Computed values

At the r2SCAN+rVV10 level, potassium plutonium bromide (K2PuBr6) [C2/m, no. 12] shows a density of states effective mass for electrons of 7.4 m_e, a CB effective density of states at 300 K of 5.1e+20 cm^-3, a splitting between the lowest CB and the next like-spin CB of 0.18 eV, an energy of the opposite-spin conduction band minimum above the CBM of 1.15 eV, an effective mass of a hole (m*h) of 3.8 m_e and a density-of-states mass md* for holes of 3.7 m_e.
At the r2SCAN level, α-copper pyrophosphate [C2/c, no. 15] shows a density of states effective mass for electrons of 18 m_e, a CB effective density of states at 300 K of 1.9e+21 cm^-3, a splitting between the lowest CB and the next like-spin CB of 0.00 eV, an effective mass of a hole (m*h) of 13 m_e, a density-of-states mass md* for holes of 13 m_e and an effective valence band density of states (300 K) of 1.2e+21 cm^-3.
At the r2SCAN level, AgBi(SeO4)2 [I-4, no. 82] shows a density of states effective mass for electrons of 0.66 m_e, a CB effective density of states at 300 K of 1.4e+19 cm^-3, a ΔE to next CB of 1.36 eV, an effective mass of a hole (m*h) of 3.6 m_e, a density-of-states mass md* for holes of 9.0 m_e and an effective valence band density of states (300 K) of 6.7e+20 cm^-3.
At the r2SCAN+U level, Li4MnVW2O12 [P1] shows a density of states effective mass for electrons of 1.4 m_e, a CB effective density of states at 300 K of 4e+19 cm^-3, a splitting between the lowest CB and the next like-spin CB of 0.71 eV, an effective mass of a hole (m*h) of 18 m_e, a density-of-states mass md* for holes of 16 m_e and an effective valence band density of states (300 K) of 1.6e+21 cm^-3.